Computed values

Formula & Space group & System & Method & Remark & Result \\
\hline
Mg7Sn & I4/mmm & Al substituting for Sn, 1 in 9 & GGA-PBEsol & - & N(E) within ~0.4 eV of E_F 0.396 states/eV per atom \\
isokite (CaMgPO4F) & - & - & r²SCAN & - & a-axis length 6.516 angstrom; lattice constant b 8.733 angstrom; c lattice constant 6.917 angstrom \\
NiSb7Te6 & C2/m & close pair & LDA+U & doubtful: it includes the strain energy of another functional's geometry & energy of the pair relative to the two isolated defects -0.403 eV \\
(1 0 0) tetragonal Ti4N3 surface & #139 & film thickness 4.2 Å & r²SCAN+D3(BJ) & - & γ_surf 2.03 J m⁻² \\
orthorhombic Nb2Ru2CN & #74 & - & r²SCAN & - & computed E_gap 0.00 eV \\
CuAsSe2 & - & (100)-oriented film, ~8 Å thick, indexed on the ordered crystal's axes, outermost As replaced by Sb & r²SCAN & - & electron affinity χ 4.30 eV \\
monoclinic FeCo4Ni8 & #12 & - & PBEsol+SOC & - & magnetic moment per atom 1.09 μB per atom \\
(0001) hexagonal CrPt3 surface & #194 & film thickness 11.2 Å & HSE & doubtful: the cells may be in different spin or electronic states, so their differences needn't come from the stated change & N(E) within ~0.2 eV of E_F 0.590 states/eV per atom; spin polarization near the Fermi level 9.13 %; largest atomic spin magnetic moment 3.706 μB \\
A15 Nb3Ge & #223 & Li dopant on a Ge site, 6.25% Li doping & HSE & doubtful: the average over energy may be far from the value at the Fermi level itself, and can even change the other way & N(E) within ~0.4 eV of E_F 0.787 states/eV per atom \\
tetragonal MnN & - & Sb dopant on a Mn site, 1 of 16 replaced & r²SCAN & - & N(E) within ~0.4 eV of E_F 0.299 states/eV per atom; spin polarization near the Fermi level 4.37 %; total spin magnetic moment of the cell 3.099 μB; largest atomic spin magnetic moment 3.760 μB \\
(10-10) rhombohedral Ba2RhNi2 surface & #166 & film thickness 3.7 Å & optB86b-vdW & doubtful: a label or description may not fit the structure that was computed & magnetic moment per atom 0.08 μB per atom \\
hexagonal WSi2 & P6222 & Zr substituting for W, 11.1% Zr & r²SCAN & - & a-axis length 4.651 angstrom; c lattice constant 6.566 angstrom; average of the 10 shortest interatomic distances from the doping site 2.674 angstrom; relative change in volume per atom 2.200 % \\
(1 0 0) tetragonal CsAgCl2 surface & - & film thickness 9.9 Å & DFT-LDA & - & electron affinity χ 2.91 eV \\
IrCu3 & P4/nmm & (100) surface, 4.0 Å film & GGA-PBEsol & - & N(E) within ~0.2 eV of E_F 0.652 states/eV per atom \\
Sc2ZrCo3 & P-3m1 & - & r²SCAN & - & N(E) within ~0.4 eV of E_F 0.404 states/eV per atom; spin polarization near the Fermi level 33.89 %; largest atomic spin magnetic moment 1.192 μB \\
InGa2Al3P6 & C2 & (100) surface, 11.7 Å film & r²SCAN & - & VBM depth below vacuum 5.84 eV \\